Computed values

transition-state theory on optB88-vdW//r²SCAN+rVV10 (no better than guessing on published processes) predicts that the initial uptake of MoCl5 after the inhibitor methanethiol (100 Pa; a full layer wherever it stays) on bare TiN(100) versus amorphous SiO2 with 4.1 OH per nm² (precursor at 10 Pa) (remark: r2SCAN+rVV10 missed its lab check on sticking probabilities; first steps on ideal surfaces, not a film's selectivity; one patch of a glass that a learned potential made; the slab has a lower form; this approach missed its lab check on selectivity; uptake on SiO2 may be too low; uptake on TiN(100) is rough) has a log10 of the uptake rate on TiN(100) over that on SiO2 (250 °C) of 0.0.